Relaxed structures from a DFT study of F at the Σ11 (113)[1-10] symmetric tilt grain boundary in fcc Au

They can include metastable forms and reference structures, such as a clean host or a free molecule. Learned potentials proposed many of the starting structures, and made any amorphous part.

A slab (Au110F), relaxed in r2SCAN with the first 15 atoms held:
111
Lattice="7.2911 4.8364 0 -7.2911 4.8364 0 0 0 38.85" pbc="T T F"
Au -6.555 5.043 18.676
Au -3.639 5.044 18.676
Au -0.722 5.044 18.676
Au 2.194 5.044 18.676
Au 5.11 5.044 18.676
Au -0.733 2.415 20.056
Au 2.183 2.415 20.056
Au -2.192 7.251 20.056
Au 0.725 7.251 20.056
Au 3.641 7.251 20.056
Au -6.576 5.046 21.42
Au -3.66 5.047 21.42
Au -0.744 5.047 21.42
Au 2.173 5.047 21.42
Au 5.089 5.047 21.42
Au -3.642 2.512 6.477
Au -0.726 2.512 6.477
Au 2.192 2.512 6.477
Au -2.184 7.348 6.477
Au 0.733 7.347 6.478
Au -5.1 4.702 7.408
Au -2.184 4.702 7.408
Au 0.733 4.7 7.411
Au 3.65 4.702 7.408
Au 6.566 4.702 7.408
Au -2.183 1.9 8.841
Au 0.733 1.9 8.84
Au -3.642 6.737 8.842
Au -0.725 6.737 8.841
Au 2.191 6.737 8.841
Au -3.642 4.105 10.021
Au -0.725 4.105 10.023
Au 2.191 4.105 10.023
Au 5.108 4.105 10.021
Au 0.733 8.942 10.022
Au -0.725 1.477 11.281
Au 2.191 1.476 11.281
Au -2.183 6.313 11.282
Au 0.733 6.313 11.282
Au 3.65 6.313 11.282
Au -5.1 3.689 12.531
Au -2.184 3.689 12.53
Au 0.733 3.689 12.53
Au 3.65 3.689 12.53
Au -0.725 8.526 12.531
Au 0.733 1.064 13.747
Au -3.642 5.9 13.747
Au -0.725 5.9 13.747
Au 2.191 5.901 13.747
Au 5.108 5.9 13.747
Au -3.641 3.263 15.03
Au -0.725 3.263 15.028
Au 2.191 3.263 15.028
Au -2.184 8.099 15.03
Au 0.733 8.099 15.03
Au -0.725 0.64 16.215
Au -5.099 5.476 16.215
Au -2.183 5.477 16.215
Au 0.733 5.477 16.216
Au 3.649 5.477 16.215
Au -2.182 2.834 17.539
Au 0.733 2.833 17.537
Au 3.648 2.834 17.539
Au -0.726 7.67 17.539
Au 2.191 7.67 17.539
Au -2.198 2.843 22.565
Au 0.718 2.844 22.572
Au 3.633 2.843 22.565
Au -0.741 7.678 22.57
Au 2.176 7.678 22.571
Au -0.739 0.648 23.876
Au -5.118 5.484 23.876
Au -2.201 5.486 23.882
Au 0.717 5.483 23.88
Au 3.636 5.486 23.882
Au -3.659 3.273 25.08
Au -0.75 3.276 25.084
Au 2.184 3.276 25.084
Au -2.197 8.109 25.08
Au 0.717 8.109 25.085
Au 0.717 1.071 26.339
Au -3.662 5.909 26.344
Au -0.74 5.912 26.348
Au 2.174 5.912 26.348
Au 5.096 5.909 26.344
Au 0.717 3.693 27.54
Au -5.129 3.699 27.583
Au -2.226 3.701 27.575
Au 3.661 3.701 27.575
Au -0.728 8.535 27.583
Au -0.746 1.474 28.823
Au 2.181 1.474 28.823
Au -2.192 6.335 28.828
Au 0.717 6.346 28.841
Au 3.627 6.335 28.828
Au -0.739 4.091 29.969
Au 2.174 4.091 29.969
Au -3.675 4.133 30.05
Au 5.11 4.133 30.05
Au 0.717 8.994 30.121
Au -2.222 2.036 31.405
Au 0.718 1.952 31.353
Au -3.634 6.873 31.405
Au -0.713 6.871 31.398
Au 2.148 6.871 31.398
Au 0.717 4.613 32.343
Au -2.091 4.675 32.37
Au 3.526 4.675 32.37
Au -4.875 4.656 32.489
Au 6.31 4.656 32.49
F -6.574 4.429 33.859

A slab (Au110F), relaxed in r2SCAN with the first 15 atoms held:
111
Lattice="7.2911 4.8364 0 -7.2911 4.8364 0 0 0 38.85" pbc="T T F"
Au -6.555 5.043 18.676
Au -3.639 5.044 18.676
Au -0.722 5.044 18.676
Au 2.194 5.044 18.676
Au 5.11 5.044 18.676
Au -0.733 2.415 20.056
Au 2.183 2.415 20.056
Au -2.192 7.251 20.056
Au 0.725 7.251 20.056
Au 3.641 7.251 20.056
Au -6.576 5.046 21.42
Au -3.66 5.047 21.42
Au -0.744 5.047 21.42
Au 2.173 5.047 21.42
Au 5.089 5.047 21.42
Au -3.641 2.516 6.477
Au -0.724 2.517 6.477
Au 2.191 2.516 6.478
Au -2.183 7.352 6.478
Au 0.733 7.353 6.477
Au -5.1 4.706 7.41
Au -2.183 4.706 7.41
Au 0.734 4.707 7.408
Au 3.65 4.706 7.409
Au 6.566 4.707 7.408
Au -2.183 1.906 8.841
Au 0.733 1.905 8.841
Au -3.641 6.742 8.841
Au -0.725 6.741 8.841
Au 2.192 6.742 8.841
Au -3.641 4.11 10.022
Au -0.725 4.11 10.022
Au 2.191 4.11 10.022
Au 5.108 4.11 10.022
Au 0.733 8.947 10.022
Au -0.725 1.481 11.282
Au 2.192 1.481 11.282
Au -2.183 6.318 11.282
Au 0.734 6.318 11.282
Au 3.65 6.317 11.282
Au -5.099 3.693 12.53
Au -2.183 3.693 12.53
Au 0.734 3.693 12.53
Au 3.65 3.693 12.53
Au -0.725 8.529 12.53
Au 0.733 1.067 13.747
Au -3.641 5.904 13.747
Au -0.725 5.903 13.747
Au 2.192 5.903 13.747
Au 5.108 5.903 13.747
Au -3.641 3.265 15.03
Au -0.724 3.265 15.03
Au 2.191 3.265 15.03
Au -2.183 8.101 15.03
Au 0.733 8.101 15.029
Au -0.724 0.642 16.216
Au -5.099 5.478 16.215
Au -2.183 5.478 16.215
Au 0.733 5.478 16.215
Au 3.65 5.478 16.216
Au -2.183 2.834 17.537
Au 0.733 2.834 17.54
Au 3.649 2.834 17.538
Au -0.726 7.67 17.54
Au 2.19 7.67 17.537
Au -2.198 2.842 22.568
Au 0.719 2.843 22.569
Au 3.634 2.841 22.574
Au -0.742 7.68 22.569
Au 2.175 7.678 22.569
Au -0.736 0.646 23.884
Au -5.116 5.483 23.881
Au -2.2 5.483 23.881
Au 0.711 5.482 23.884
Au 3.633 5.484 23.873
Au -3.658 3.276 25.082
Au -0.74 3.269 25.08
Au 2.176 3.271 25.085
Au -2.202 8.108 25.085
Au 0.715 8.106 25.08
Au 2.175 5.907 26.335
Au 5.091 5.907 26.335
Au 0.725 1.074 26.357
Au -3.658 5.913 26.355
Au -0.751 5.911 26.356
Au -5.121 3.695 27.561
Au -2.196 3.695 27.561
Au 0.726 3.699 27.568
Au 3.633 3.703 27.579
Au -0.751 8.536 27.568
Au -0.75 1.476 28.826
Au 2.166 1.503 28.846
Au -2.191 6.34 28.845
Au 0.724 6.312 28.826
Au 3.633 6.327 28.823
Au -3.658 4.108 30.001
Au -0.74 4.097 30.002
Au 0.715 8.933 30.002
Au 2.198 4.134 30.063
Au 5.068 4.134 30.063
Au -3.658 6.804 31.31
Au -2.212 2.029 31.415
Au 0.711 2.058 31.41
Au -0.736 6.894 31.41
Au 2.187 6.866 31.416
Au -5.124 4.666 32.377
Au -2.192 4.666 32.377
Au 0.661 4.702 32.38
Au 6.604 4.702 32.38
Au 3.631 4.833 32.529
F 3.638 2.914 33.481

A slab (Au109F), relaxed in r2SCAN with the first 15 atoms held:
110
Lattice="7.2911 4.8364 0 -7.2911 4.8364 0 0 0 38.85" pbc="T T F"
Au -6.555 5.043 18.676
Au -3.639 5.044 18.676
Au -0.722 5.044 18.676
Au 2.194 5.044 18.676
Au 5.11 5.044 18.676
Au -0.733 2.415 20.056
Au 2.183 2.415 20.056
Au -2.192 7.251 20.056
Au 0.725 7.251 20.056
Au 3.641 7.251 20.056
Au -6.576 5.046 21.42
Au -3.66 5.047 21.42
Au -0.744 5.047 21.42
Au 2.173 5.047 21.42
Au 5.089 5.047 21.42
F -0.736 0.646 5.521
Au -0.788 2.655 6.384
Au -3.596 2.486 6.533
Au 2.06 2.564 6.528
Au 0.942 7.374 6.539
Au -5.024 4.77 7.432
Au 0.67 4.754 7.427
Au 6.492 4.482 7.539
Au 3.611 4.643 7.517
Au -2.177 4.702 7.521
Au -3.589 6.822 8.713
Au -0.763 6.791 8.748
Au -2.145 1.888 8.85
Au 0.701 1.901 8.847
Au 2.204 6.734 8.916
Au -3.637 4.143 10.032
Au -0.714 4.144 10.037
Au 5.104 4.112 10.023
Au 0.739 8.953 10.002
Au 2.178 4.092 10.057
Au -2.194 6.327 11.245
Au -0.713 1.492 11.294
Au 2.199 1.49 11.276
Au 0.719 6.325 11.299
Au 3.66 6.332 11.303
Au -5.113 3.7 12.51
Au -2.181 3.706 12.532
Au 0.737 3.693 12.545
Au 3.667 3.692 12.522
Au -0.728 8.53 12.525
Au -3.642 5.903 13.744
Au -0.73 5.91 13.745
Au 5.111 5.905 13.747
Au 0.734 1.063 13.758
Au 2.195 5.903 13.762
Au -3.648 3.269 15.012
Au -0.724 3.267 15.028
Au 2.201 3.265 15.02
Au -2.183 8.1 15.035
Au 0.733 8.1 15.025
Au -0.726 0.639 16.216
Au -5.099 5.479 16.218
Au -2.184 5.475 16.212
Au 0.733 5.476 16.217
Au 3.654 5.481 16.22
Au -2.185 2.836 17.535
Au 0.732 2.834 17.535
Au 3.646 2.834 17.539
Au -0.724 7.67 17.54
Au 2.194 7.671 17.536
Au -2.199 2.843 22.568
Au 0.716 2.843 22.569
Au 3.634 2.844 22.57
Au -0.741 7.68 22.57
Au 2.176 7.68 22.571
Au -0.742 0.649 23.879
Au -5.116 5.485 23.878
Au -2.2 5.486 23.878
Au 0.716 5.485 23.877
Au 3.633 5.485 23.88
Au -3.657 3.274 25.083
Au -0.742 3.275 25.084
Au 2.174 3.275 25.083
Au -2.2 8.111 25.083
Au 0.716 8.111 25.084
Au 0.717 1.075 26.347
Au -3.658 5.911 26.346
Au -0.742 5.912 26.347
Au 2.174 5.911 26.346
Au 5.091 5.911 26.347
Au -5.116 3.697 27.566
Au -2.2 3.697 27.567
Au 0.716 3.697 27.567
Au 3.633 3.697 27.566
Au -0.742 8.533 27.566
Au -0.741 1.495 28.841
Au 2.175 1.495 28.841
Au -2.2 6.331 28.841
Au 0.717 6.331 28.842
Au 3.633 6.332 28.841
Au -3.659 4.126 30.012
Au -0.741 4.127 30.013
Au 2.175 4.125 30.011
Au 5.091 4.126 30.012
Au 0.717 8.962 30.011
Au -2.2 2.093 31.449
Au -3.659 6.931 31.45
Au -0.742 6.929 31.445
Au 0.716 2.095 31.451
Au 2.175 6.932 31.453
Au -5.117 4.741 32.377
Au -2.201 4.739 32.375
Au 0.718 4.74 32.377
Au 3.632 4.74 32.377
Au 6.55 4.739 32.374

A slab (Au109F), relaxed in r2SCAN with the first 15 atoms held:
110
Lattice="7.2911 4.8364 0 -7.2911 4.8364 0 0 0 38.85" pbc="T T F"
Au -6.555 5.043 18.676
Au -3.639 5.044 18.676
Au -0.722 5.044 18.676
Au 2.194 5.044 18.676
Au 5.11 5.044 18.676
Au -0.733 2.415 20.056
Au 2.183 2.415 20.056
Au -2.192 7.251 20.056
Au 0.725 7.251 20.056
Au 3.641 7.251 20.056
Au -6.576 5.046 21.42
Au -3.66 5.047 21.42
Au -0.744 5.047 21.42
Au 2.173 5.047 21.42
Au 5.089 5.047 21.42
Au -3.642 2.514 6.475
Au -0.725 2.513 6.478
Au 2.192 2.514 6.475
Au -2.185 7.35 6.476
Au 0.735 7.35 6.476
Au -5.099 4.705 7.407
Au -2.183 4.704 7.409
Au 0.733 4.704 7.409
Au 3.65 4.705 7.407
Au 6.566 4.702 7.41
Au -2.184 1.903 8.84
Au 0.734 1.903 8.84
Au -3.642 6.74 8.841
Au -0.725 6.739 8.839
Au 2.192 6.739 8.841
Au -3.641 4.108 10.021
Au -0.725 4.108 10.022
Au 2.191 4.108 10.021
Au 5.108 4.107 10.021
Au 0.734 8.943 10.021
Au -0.725 1.479 11.281
Au 2.191 1.479 11.281
Au -2.182 6.315 11.281
Au 0.732 6.315 11.281
Au 3.65 6.315 11.281
Au -5.101 3.691 12.53
Au -2.184 3.691 12.53
Au 0.734 3.691 12.53
Au 3.651 3.691 12.53
Au -0.725 8.528 12.53
Au 0.733 1.065 13.747
Au -3.641 5.902 13.746
Au -0.725 5.902 13.747
Au 2.191 5.902 13.747
Au 5.108 5.902 13.747
Au -3.641 3.263 15.028
Au -0.725 3.263 15.028
Au 2.192 3.263 15.028
Au -2.183 8.1 15.03
Au 0.733 8.1 15.03
Au -0.725 0.641 16.216
Au -5.099 5.476 16.215
Au -2.183 5.477 16.216
Au 0.733 5.477 16.216
Au 3.649 5.477 16.215
Au -2.183 2.835 17.537
Au 0.732 2.834 17.537
Au 3.648 2.834 17.539
Au -0.726 7.671 17.539
Au 2.192 7.67 17.539
Au -2.196 2.843 22.563
Au 0.715 2.843 22.563
Au 3.633 2.841 22.568
Au -0.741 7.677 22.573
Au 2.177 7.677 22.568
Au -0.741 0.652 23.871
Au -5.117 5.481 23.883
Au -2.203 5.49 23.89
Au 0.72 5.49 23.889
Au 3.634 5.481 23.883
Au -3.655 3.272 25.066
Au -0.741 3.283 25.08
Au 2.173 3.272 25.066
Au -2.193 8.113 25.085
Au 0.71 8.113 25.085
Au 0.705 1.072 26.345
Au 5.103 5.909 26.345
Au -3.669 5.915 26.358
Au -0.741 5.931 26.352
Au 2.187 5.915 26.358
Au -5.137 3.699 27.548
Au -2.202 3.694 27.538
Au 0.719 3.694 27.538
Au 3.654 3.699 27.548
Au -0.741 8.554 27.623
Au 2.172 1.472 28.84
Au 3.637 6.308 28.84
Au -2.197 6.367 28.828
Au 0.715 6.367 28.828
Au -0.741 1.487 28.869
Au -3.645 4.123 29.935
Au 2.163 4.123 29.935
Au -0.741 4.066 29.974
Au 5.137 4.217 30.157
Au 0.672 9.053 30.157
Au -2.394 2.049 31.385
Au 0.911 2.049 31.385
Au -3.547 6.968 31.433
Au -0.741 6.953 31.354
Au 2.065 6.968 31.433
Au -4.877 4.717 32.334
Au -2.115 4.729 32.345
Au 0.633 4.729 32.345
Au 3.395 4.717 32.334
F -0.741 1.442 32.759

A slab (Au109F), relaxed in r2SCAN with the first 15 atoms held:
110
Lattice="7.2911 4.8364 0 -7.2911 4.8364 0 0 0 38.85" pbc="T T F"
Au -6.555 5.043 18.676
Au -3.639 5.044 18.676
Au -0.722 5.044 18.676
Au 2.194 5.044 18.676
Au 5.11 5.044 18.676
Au -0.733 2.415 20.056
Au 2.183 2.415 20.056
Au -2.192 7.251 20.056
Au 0.725 7.251 20.056
Au 3.641 7.251 20.056
Au -6.576 5.046 21.42
Au -3.66 5.047 21.42
Au -0.744 5.047 21.42
Au 2.173 5.047 21.42
Au 5.089 5.047 21.42
F -0.734 0.689 5.385
Au -0.721 2.614 6.327
Au -3.694 2.483 6.473
Au 2.246 2.483 6.472
Au -2.192 7.285 6.477
Au 0.743 7.285 6.478
Au -2.171 4.645 7.444
Au 0.722 4.646 7.444
Au -5.092 4.674 7.449
Au 3.644 4.674 7.449
Au 6.567 4.582 7.555
Au -2.159 1.917 8.792
Au 0.711 1.916 8.793
Au -3.643 6.716 8.851
Au -0.725 6.724 8.852
Au 2.194 6.716 8.851
Au -3.633 4.094 10.038
Au -0.725 4.109 10.043
Au 2.184 4.094 10.038
Au 5.098 4.12 10.018
Au 0.744 8.956 10.018
Au -0.725 1.487 11.269
Au 2.181 1.486 11.28
Au -2.188 6.317 11.288
Au 0.738 6.317 11.288
Au 3.66 6.322 11.281
Au -5.109 3.694 12.52
Au -2.183 3.69 12.543
Au 0.733 3.69 12.543
Au 3.66 3.694 12.521
Au -0.725 8.532 12.522
Au 0.732 1.063 13.747
Au -0.725 5.906 13.749
Au 5.11 5.899 13.747
Au -3.644 5.9 13.751
Au 2.194 5.899 13.751
Au -3.647 3.263 15.022
Au -0.725 3.263 15.035
Au 2.197 3.263 15.022
Au -2.183 8.098 15.028
Au 0.734 8.098 15.028
Au -0.725 0.637 16.213
Au -5.101 5.477 16.217
Au -2.184 5.475 16.218
Au 0.734 5.475 16.218
Au 3.651 5.478 16.217
Au -2.185 2.834 17.537
Au 0.733 2.833 17.537
Au 3.648 2.834 17.54
Au -0.726 7.671 17.539
Au 2.192 7.671 17.54
Au -2.198 2.844 22.563
Au 0.716 2.844 22.563
Au 3.636 2.842 22.568
Au -0.741 7.68 22.575
Au 2.174 7.678 22.568
Au -0.741 0.648 23.873
Au -5.117 5.484 23.881
Au -2.199 5.491 23.886
Au 0.716 5.491 23.885
Au 3.634 5.484 23.881
Au -3.659 3.273 25.068
Au -0.741 3.28 25.076
Au 2.176 3.273 25.068
Au -2.194 8.112 25.091
Au 0.711 8.112 25.091
Au 0.71 1.068 26.341
Au -3.659 5.911 26.348
Au 2.176 5.911 26.348
Au 5.098 5.904 26.341
Au -0.741 5.929 26.365
Au -2.208 3.7 27.533
Au 0.725 3.7 27.533
Au -5.142 3.696 27.563
Au 3.659 3.696 27.563
Au -0.741 8.539 27.629
Au -0.741 1.485 28.826
Au 2.18 1.478 28.824
Au 3.629 6.314 28.823
Au -2.212 6.371 28.855
Au 0.73 6.372 28.855
Au -3.662 4.105 29.946
Au -0.741 4.104 29.94
Au 2.18 4.106 29.946
Au 5.145 4.225 30.168
Au 0.664 9.061 30.168
Au -2.18 2.015 31.378
Au 0.698 2.015 31.378
Au -0.741 6.933 31.359
Au -3.575 7.027 31.489
Au 2.093 7.027 31.489
Au -2.14 4.691 32.306
Au 0.658 4.691 32.306
Au -4.925 4.826 32.322
Au 3.443 4.826 32.323

A slab (Au110), relaxed in r2SCAN with the first 15 atoms held:
110
Lattice="7.2911 4.8364 0 -7.2911 4.8364 0 0 0 38.85" pbc="T T F"
Au -6.555 5.043 18.676
Au -3.639 5.044 18.676
Au -0.722 5.044 18.676
Au 2.194 5.044 18.676
Au 5.11 5.044 18.676
Au -0.733 2.415 20.056
Au 2.183 2.415 20.056
Au -2.192 7.251 20.056
Au 0.725 7.251 20.056
Au 3.641 7.251 20.056
Au -6.576 5.046 21.42
Au -3.66 5.047 21.42
Au -0.744 5.047 21.42
Au 2.173 5.047 21.42
Au 5.089 5.047 21.42
Au -6.557 5.138 5.44
Au -3.614 2.434 6.436
Au -0.74 2.443 6.374
Au 2.196 2.447 6.372
Au -2.217 7.269 6.441
Au 0.73 7.36 6.385
Au 0.729 4.687 7.327
Au -2.106 4.631 7.391
Au 3.566 4.633 7.385
Au -4.957 4.604 7.603
Au 6.418 4.605 7.599
Au -2.196 1.933 8.833
Au 0.73 1.916 8.826
Au -0.714 6.722 8.808
Au 2.174 6.721 8.807
Au -3.636 6.771 8.835
Au -0.713 4.118 10.012
Au 2.176 4.118 10.011
Au 5.087 4.117 10.049
Au 0.731 8.953 10.036
Au -3.624 4.116 10.05
Au -0.732 1.492 11.277
Au 2.195 1.492 11.277
Au -2.172 6.325 11.28
Au 0.732 6.325 11.275
Au 3.635 6.324 11.279
Au -5.106 3.698 12.537
Au -2.187 3.696 12.524
Au 0.733 3.699 12.527
Au 3.65 3.698 12.524
Au -0.721 8.535 12.536
Au 0.732 1.075 13.739
Au -3.639 5.905 13.748
Au 5.104 5.905 13.748
Au -0.724 5.906 13.75
Au 2.188 5.906 13.751
Au -3.642 3.266 15.03
Au -0.728 3.267 15.022
Au 2.194 3.267 15.023
Au -2.184 8.101 15.03
Au 0.733 8.103 15.038
Au -0.723 0.643 16.212
Au -5.101 5.48 16.211
Au -2.184 5.478 16.217
Au 0.733 5.476 16.217
Au 3.649 5.478 16.215
Au -2.181 2.834 17.539
Au 0.732 2.833 17.534
Au 3.646 2.834 17.541
Au -0.727 7.672 17.541
Au 2.193 7.671 17.542
Au -2.198 2.844 22.565
Au 0.716 2.844 22.564
Au 3.635 2.841 22.569
Au -0.741 7.679 22.576
Au 2.174 7.678 22.569
Au -0.741 0.648 23.872
Au -5.117 5.483 23.881
Au -2.199 5.49 23.886
Au 0.715 5.489 23.885
Au 3.634 5.483 23.881
Au -3.659 3.273 25.07
Au -0.741 3.279 25.079
Au 2.175 3.273 25.071
Au -2.195 8.111 25.092
Au 0.711 8.112 25.091
Au 0.709 1.067 26.343
Au -3.66 5.911 26.349
Au 2.176 5.911 26.349
Au 5.098 5.903 26.342
Au -0.742 5.929 26.365
Au -2.208 3.7 27.535
Au 0.724 3.699 27.536
Au -5.143 3.696 27.565
Au 3.657 3.696 27.565
Au -0.742 8.539 27.631
Au -0.743 1.484 28.828
Au 2.179 1.477 28.826
Au 3.627 6.314 28.825
Au -2.213 6.371 28.856
Au 0.728 6.37 28.855
Au -3.663 4.106 29.948
Au -0.743 4.103 29.944
Au 2.178 4.106 29.95
Au 5.143 4.224 30.17
Au 0.662 9.061 30.171
Au -2.182 2.015 31.381
Au 0.698 2.014 31.381
Au -0.743 6.932 31.361
Au -3.577 7.026 31.492
Au 2.092 7.025 31.487
Au -2.142 4.691 32.312
Au 0.656 4.691 32.311
Au -4.926 4.824 32.326
Au 3.441 4.826 32.327
